At the r2SCAN meta-GGA level, monoclinic Ti2Au6Zn (C2/m, monoclinic) shows a product of resistivity and electron mean free path along the least favourable axis of 30.0 ×10⁻¹⁶ Ω m². According to r2SCAN+rVV10, monoclinic Ba4Pt2Bi5 (P2/m, monoclinic) has a product of resistivity and electron mean free path along the least favourable axis of 56.6 ×10⁻¹⁶ Ω m². At the r2SCAN meta-GGA level, orthorhombic V2FeCoP2 (Pmc2_1, orthorhombic) shows a product of resistivity and electron mean free path along the least favourable axis of 148 ×10⁻¹⁶ Ω m². According to r2SCAN meta-GGA, hexagonal La10Sn3As3 (P-62m, hexagonal) has a product of resistivity and electron mean free path along the least favourable axis of 50.0 ×10⁻¹⁶ Ω m² and a current spin polarisation P of 17 %. According to r2SCAN meta-GGA, orthorhombic HfBe (Cmcm, orthorhombic) has a product of resistivity and electron mean free path along the least favourable axis of 16.5 ×10⁻¹⁶ Ω m² and a current spin polarisation P of 18 %. At the r2SCAN meta-GGA level, tetragonal LaYNi2B2N2 (P4mm, tetragonal) shows a product of resistivity and electron mean free path along the least favourable axis of 12.9 ×10⁻¹⁶ Ω m². According to r2SCAN meta-GGA, Hf3Zr2In (Cmmm) has a product of resistivity and electron mean free path along the least favourable axis of 18.7 ×10⁻¹⁶ Ω m². According to r2SCAN meta-GGA, tetragonal SrCuAgAs2 (P4/nmm, tetragonal) has a product of resistivity and electron mean free path along the least favourable axis of 150 ×10⁻¹⁶ Ω m². According to r2SCAN meta-GGA, orthorhombic CaY3S4 (Pmmm, orthorhombic) has a product of resistivity and electron mean free path along the least favourable axis of 34.9 ×10⁻¹⁶ Ω m². According to r2SCAN meta-GGA, Hf2AgAu (P4mm) has a product of resistivity and electron mean free path along the least favourable axis of 22.2 ×10⁻¹⁶ Ω m². According to r2SCAN+rVV10, rhombohedral SbAs2P (R3m, rhombohedral) has a product of resistivity and electron mean free path along the least favourable axis of 81.4 ×10⁻¹⁶ Ω m². According to r2SCAN+rVV10, monoclinic Ba6Pt2P (C2/m, monoclinic) has a product of resistivity and electron mean free path along the least favourable axis of 86.5 ×10⁻¹⁶ Ω m². At the r2SCAN meta-GGA level, orthorhombic CaAuZn2 (Cmcm, orthorhombic) shows a product of resistivity and electron mean free path along the least favourable axis of 30.8 ×10⁻¹⁶ Ω m². At the r2SCAN meta-GGA level, TiCoRhIr (Pmmm) shows a product of resistivity and electron mean free path along the least favourable axis of 23.1 ×10⁻¹⁶ Ω m². According to r2SCAN+U, tetragonal Mn2AsO6 (P4_2/mnm, tetragonal) has a product of resistivity and electron mean free path along the least favourable axis of 147 ×10⁻¹⁶ Ω m² and a current spin polarisation P of 100 %. At the r2SCAN meta-GGA level, La2Sc2As2O (I4/mmm) shows a product of resistivity and electron mean free path along the least favourable axis of 34.3 ×10⁻¹⁶ Ω m². According to r2SCAN meta-GGA, hexagonal Ca3PtAl3Sn2 (P-62m, hexagonal) has a product of resistivity and electron mean free path along the least favourable axis of 30.9 ×10⁻¹⁶ Ω m². According to r2SCAN meta-GGA, orthorhombic Sc6PdCu5 (Cmmm, orthorhombic) has a product of resistivity and electron mean free path along the least favourable axis of 14.0 ×10⁻¹⁶ Ω m². At the r2SCAN meta-GGA level, trigonal La2Rh3PtIn2 (P3m1, trigonal) shows a product of resistivity and electron mean free path along the least favourable axis of 29.2 ×10⁻¹⁶ Ω m². At the r2SCAN meta-GGA level, orthorhombic ScFeB2 (Pnma, orthorhombic) shows a product of resistivity and electron mean free path along the least favourable axis of 67.7 ×10⁻¹⁶ Ω m² and a current spin polarisation P of 20 %. At the r2SCAN meta-GGA level, Y2PdGa10 (I4/mmm) shows a product of resistivity and electron mean free path along the least favourable axis of 67.0 ×10⁻¹⁶ Ω m². According to r2SCAN meta-GGA, LaRh4Ge6 (I-42m) has a product of resistivity and electron mean free path along the least favourable axis of 190 ×10⁻¹⁶ Ω m². According to r2SCAN meta-GGA, tetragonal NbIr5Al4 (P4/mmm, tetragonal) has a product of resistivity and electron mean free path along the least favourable axis of 21.3 ×10⁻¹⁶ Ω m². At the r2SCAN meta-GGA level, Ti3Co2Pt (P4/mmm) shows a product of resistivity and electron mean free path along the least favourable axis of 20.5 ×10⁻¹⁶ Ω m² and a current spin polarisation P of 7 %. According to r2SCAN meta-GGA, tetragonal Ca2ScGaO (P4/mmm, tetragonal) has a product of resistivity and electron mean free path along the least favourable axis of 197 ×10⁻¹⁶ Ω m². At the r2SCAN meta-GGA level, tetragonal BaMgAlSi2 (I-4m2, tetragonal) shows a product of resistivity and electron mean free path along the least favourable axis of 31.1 ×10⁻¹⁶ Ω m². At the r2SCAN meta-GGA level, orthorhombic Au14ZnGa (Cmmm, orthorhombic) shows a product of resistivity and electron mean free path along the least favourable axis of 11.1 ×10⁻¹⁶ Ω m². At the r2SCAN meta-GGA level, monoclinic La2Fe2Si2B (C2/m, monoclinic) shows a product of resistivity and electron mean free path along the least favourable axis of 118 ×10⁻¹⁶ Ω m². At the r2SCAN meta-GGA level, ZrNi2Pd (P4/mmm) shows a product of resistivity and electron mean free path along the least favourable axis of 66.9 ×10⁻¹⁶ Ω m². According to r2SCAN meta-GGA, orthorhombic Ti6AlSb (Amm2, orthorhombic) has a product of resistivity and electron mean free path along the least favourable axis of 65.1 ×10⁻¹⁶ Ω m². According to r2SCAN+U, hexagonal PuTa4O11 (P6_322, hexagonal) has a product of resistivity and electron mean free path along the least favourable axis of 193 ×10⁻¹⁶ Ω m² and a current spin polarisation P of 99 %. At the r2SCAN meta-GGA level, Tm2RuB6 (Pbam) shows a product of resistivity and electron mean free path along the least favourable axis of 110 ×10⁻¹⁶ Ω m².